Simulation summary

NbO8Ti2V (Pmmm, no. 47) by LDA => density of states N(E) averaged over approximately EF ± 0.4 eV 0.459 states/eV per atom, spin polarization P close to the Fermi level 50.04 %, maximum site-projected spin moment 1.130 μ_B
FeNiPt6 (P4/mmm, no. 123), +4.5% biaxial strain parallel to (001), zero out-of-plane strain by r²SCAN => density of states N(E) averaged over approximately EF ± 0.4 eV 1.059 states/eV per atom, spin polarization P close to the Fermi level -21.41 %, maximum site-projected spin moment 3.585 μ_B